Calculated properties

At the DD-PBE0 on HSE06 geometries level, B on Ga's site next to a vacancy of Ga in zinc-blende GaAs [F-43m] (charge -1, spin 1, about Cs symmetry, nucleus: As with 3 Ga at 2.44 to 2.46 Å, 3.78 Å from the atom with the most spin, mean of 2 alike) (remark: the isotropic part lacks core polarization) shows an isotropic ⁷⁵As hyperfine coupling a of 182 MHz and an axial ⁷⁵As hyperfine coupling b (A∥ = a + 2b) of 49.6 MHz.